DFT results

HSE06 predicts that an In atom occupying an Ag lattice site in Ag1 Cu4 Ti3 (Pmm2) (on 1 of 4 sublattice sites) (remark: doubtful: it includes the strain energy of another functional's geometry) has a substitution energy of -0.42 eV.
PBE0 gives a P atom occupying an As lattice site in arsenic telluride (P-1) (on 1 of 14 sublattice sites) a calculated widest gap near the Fermi level of 1.038 eV and a calculated gap between filled and empty levels of 1.038 eV. Experiment gives undoped As2Te3 (monoclinic, C2/m) a band gap of 1.0 eV (0 K).
PBEsol gives a neutral Ti monovacancy (site 1 of 2) in Cr1 N5 Ti4 (R-3m) (periodic cell with 40 atoms) a density of states within about 0.4 eV of the Fermi level of 0.403 states/eV per atom, a spin polarisation near the Fermi level of 3.49 %, a net spin moment of the cell of 7.843 μB and a largest spin moment on one atom of 1.936 μB.
r2SCAN predicts that a P atom occupying a Zn lattice site in zinc telluride (on 1 of 16 sublattice sites) (remark: doubtful: the cell's symmetry or starting geometry may have kept it from a lower structure) has a substitution energy of 3.73 eV.
MACE-MPA-0 (machine-learned potential) gives ordered InP$_{0.2}$As$_{0.8}$ (I4/mmm) an elastic constant C44 of 19.87 GPa, a Poisson's ratio (Hill average) of 0.314, a longitudinal speed of sound in a polycrystal of 3.965 km/s, a transverse speed of sound in a polycrystal of 2.063 km/s and an elastic Debye temperature of 242.0 K.
LDA predicts that Al5 Ir4 Ta1 (P4/mmm) has a density of states within about 0.4 eV of the Fermi level of 0.279 states/eV per atom.
MACE-MPA-0 (machine-learned potential) gives a Hf atom occupying a Zr lattice site (11-fold site) in As1 Bi2 Zr6 (P31m) (on 1 of 18 sublattice sites) a substitution energy of 0.32 eV.
r2SCAN predicts that a Zn atom occupying a Ga lattice site (site 1 of 4) in Al1 Ga2 N1 P2 (Cm) (on 1 of 12 sublattice sites) has a substitution energy of 0.65 eV.
r2SCAN gives the (11-20) facet of Cl6 Ge1 K1 V1 (P312) (t$_{film}$ = 6.5 Å) an electron affinity of 4.71 eV.
PET-OMat-S (machine-learned potential) gives a neutral Se monovacancy (site 2 of 3) in C1 Se5 Y6 (C2/m) (relative to the pure elements, supercell of 36 atoms) a formation energy of 3.99 eV.
HSE06 predicts that a Cl atom occupying a S lattice site in Ca1 Cu2 Ge1 S4 (I-42m) (on 1 of 16 sublattice sites) has a calculated widest gap near the Fermi level of 1.017 eV, a calculated gap between filled and empty levels of 0.859 eV, a net spin moment of the cell of 1 μB and a largest spin moment on one atom of 0.207 μB.
HSE06 predicts that an Al atom occupying a Sn lattice site in Cl6 Sn1 Zr1 (R-3) (on 1 of 4 sublattice sites) has a calculated widest gap near the Fermi level of 3.149 eV, a calculated gap between filled and empty levels of 0.000 eV, a net spin moment of the cell of 1 μB and a largest spin moment on one atom of 0.208 μB.
PBEsol gives a (111) film of Mn3Rh (about 8 Å thick, with Ir for the outermost Mn) a calculated band gap of 0.00 eV.
HSE06 predicts that a Cd atom occupying a Cu lattice site in beta-PdCu (on 1 of 16 sublattice sites) (remark: doubtful) has a density of states within about 0.4 eV of the Fermi level of 0.242 states/eV per atom.
PBEsol gives the (100) facet of Co2 Pt1 Rh1 (I-4m2) (t$_{film}$ = 3.7 Å) a calculated band gap of 0.00 eV.
rMS-RPBEl gives the (110) facet of Al1 Ti2 W1 (P4/mmm) (t$_{film}$ = 6.8 Å) a work function of 4.47 eV.